Calculated properties

Q: What does DFT (PBEsol) give for SnSr2O2SeS [Cm, #8] ((100) biaxial strain, ε = -1%)?
A: The strain energy is 1.506 meV atom⁻¹ and the mean in-plane stress σ_∥ (positive = tensile) is -1.206 GPa.

Task: estimate the DFT (PBEsol) result for Rb4TeSeS4 [Cm, #8] (remark: without LO-TO splitting).
Answer: highest optical phonon frequency at Γ 345 1/cm

Q: What does optB88-vdW give for silver titanium telluride (Ag4TiTe4) [I-42m, #121] ((110) biaxial strain, ε = -4.5%)?
A: The atomic volume is 28 Å3/atom.

Q: What does hybrid DFT (HSE06) give for Zn5S2SeTe2 [R3m, #160] (uniaxial strain ∥ [1-100]: +0.5%)?
A: The lowest optical-branch frequency at the BZ center (negative for an imaginary mode) is 34.96 1/cm.

Task: estimate the hybrid DFT (HSE06) result for yttrium indium nitride (Y3InN) [Pm-3m, #221] ((001) biaxial strain, ε = +1.5%) (remark: without LO-TO splitting).
Answer: highest optical phonon frequency at Γ 419 1/cm

Task: estimate the PET-MAD-S 1.6 (machine-learned potential) result for Ti4MoPd3 intermetallic [P4/mmm, #123].
Answer: atomic volume 16 Å3/atom

Q: What does PET-OMAD-S (machine-learned potential) give for yttrium scandium gallium nitride (YSc2GaN4) [Pmmm, #47]?
A: The Voigt–Reuss–Hill shear modulus is 116.1 GPa, the Young's modulus E in the Hill approximation is 289.6 GPa, the Poisson's ratio (Voigt–Reuss–Hill average) is 0.247, the longitudinal sound speed in the polycrystalline material is 7.947 km s⁻¹, the speed of sound (shear waves, polycrystal) is 4.608 km s⁻¹ and the Debye temperature from elastic wave velocities is 673.4 K.

Task: estimate the hybrid DFT (HSE06) result for Zn2Ge2P2SbAs [P1].
Answer: cell length a 5.690 Å, b 5.713 Å, length of lattice vector c 6.845 Å, ρ 4.890 g cm⁻³, average nearest-neighbor distance 2.399 Å and minimum distance from Zn to its nearest neighbors 2.372 Å